When a B–Y defect pair (B_{Si}–Y_{Hf}) in HfO4Si (space group I4_1/amd) (energetically preferred configuration in each charge state) is calculated with HSE06 (remark: the pair may not be bound; not checked against measurements), the lowest principal value of the elastic dipole tensor for q = -2, E_F = E_VBM (positive = expansive) is 2.0 eV, the middle eigenvalue of the elastic dipole tensor, charge state -2, E_F at the valence band maximum (positive for lattice expansion) is 5.3 eV and the most positive principal value of the elastic dipole tensor for charge state -2, Fermi level pinned at the VBM (positive for an expansive defect) is 5.5 eV. We ran HSE06 on a C–W defect pair (C_{O}–W_{In}) in bixbyite In2O3 (space group Ia-3) (energetically preferred configuration in each charge state) (remark: not checked against measurements) and found that its lowest principal value of the elastic dipole tensor for q = +1, E_F = E_VBM (positive = expansive) is -2.6 eV, its middle eigenvalue of the elastic dipole tensor, charge state +1, E_F at the valence band maximum (positive for lattice expansion) is -1.6 eV and its most positive principal value of the elastic dipole tensor for charge state +1, Fermi level pinned at the VBM (positive for an expansive defect) is 0.5 eV. We ran r2SCAN on N on O's site next to a vacancy of O in cubic Sc2O3 (space group Ia-3) (in its lowest form at each charge) (remark: the supercell may bias an open shell's anisotropy; not checked against measurements) and found that its lowest principal value of the force dipole tensor at defect charge q = 0 (positive when it dilates the crystal) is 1.6 eV, its intermediate principal elastic dipole component, charge 0 (sign convention: positive = expansive) is 3.0 eV and its maximum eigenvalue of the elastic dipole tensor P_ij for q = 0 (positive = expansive) is 4.8 eV. We ran DD-r²SCAN on Y on Hf's site next to interstitial H in monoclinic HfO2 (space group P21/c) (in its lowest form at each charge) (remark: the supercell may bias an open shell's anisotropy; not checked against measurements) and found that its lowest principal value of the elastic dipole tensor for q = +1, E_F = E_VBM (positive = expansive) is 5.7 eV, its middle eigenvalue of the elastic dipole tensor, charge state +1, E_F at the valence band maximum (positive for lattice expansion) is 11.4 eV and its most positive principal value of the elastic dipole tensor for charge state +1, Fermi level pinned at the VBM (positive for an expansive defect) is 14.8 eV. We ran r2SCAN on a C–vacancy defect pair (C_{O}–V_{O}) in theta-Al2O3 (minimum-energy geometry along the jump path) (remark: a rival form or path lies close; not checked against measurements) and found that its lowest principal value of the elastic dipole tensor for q = -2, E_F = E_VBM (positive = expansive) is 7.0 eV, its middle eigenvalue of the elastic dipole tensor, charge state -2, E_F at the valence band maximum (positive for lattice expansion) is 9.4 eV and its most positive principal value of the elastic dipole tensor for charge state -2, Fermi level pinned at the VBM (positive for an expansive defect) is 15.6 eV. When C at an interstitial site in zircon (O4SiZr) (minimum-energy geometry along the jump path) is calculated with HSE06 (remark: a rival form or path lies close; not checked against measurements), the lowest principal value of the elastic dipole tensor for q = -2, E_F = E_VBM (positive = expansive) is 11.6 eV, the middle eigenvalue of the elastic dipole tensor, charge state -2, E_F at the valence band maximum (positive for lattice expansion) is 16.0 eV and the most positive principal value of the elastic dipole tensor for charge state -2, Fermi level pinned at the VBM (positive for an expansive defect) is 23.4 eV. When C at an interstitial site in cubic O3Y2 (minimum-energy geometry along the jump path) is calculated with HSE06 (remark: a rival form or path lies close; not checked against measurements), the lowest principal value of the elastic dipole tensor for q = -2, E_F = E_VBM (positive = expansive) is 6.0 eV, the middle eigenvalue of the elastic dipole tensor, charge state -2, E_F at the valence band maximum (positive for lattice expansion) is 8.6 eV and the most positive principal value of the elastic dipole tensor for charge state -2, Fermi level pinned at the VBM (positive for an expansive defect) is 20.5 eV. When a Sc–vacancy defect pair (Sc_{Hf}–V_{O}) in ordered Hf0.5Zr0.5O2 (space group Pc) (ordered phase of the alloy, minimum-energy defect configuration at each q) is calculated with r2SCAN (remark: not checked against measurements), the lowest principal value of the elastic dipole tensor for q = +1, E_F = E_VBM (positive = expansive) is -4.8 eV, the middle eigenvalue of the elastic dipole tensor, charge state +1, E_F at the valence band maximum (positive for lattice expansion) is 2.5 eV and the most positive principal value of the elastic dipole tensor for charge state +1, Fermi level pinned at the VBM (positive for an expansive defect) is 4.5 eV.